Computed values

YScIn₂N₄ (Pmmm, No. 47) / DFT (PBE) / E_f -0.9 eV per atom